Calculated properties

At the PBE+U level, Mg2VF8 [I-42m, #121] shows a heat of formation of -3.36 eV/atom.

According to GLLB-SC, alpha-Li2O (under 3 GPa pressure) has a m_e* of 0.58 m0.

According to SevenNet-0 (machine-learned potential), KNaNb2O6 [R3] has a heat of formation of -2.45 eV/atom.

At the HSE06@PBE level, Ga7AlP3As5 [Cm, #8] (ε_[001] = +3%, uniaxial) shows a computed E_g of 1.29 eV.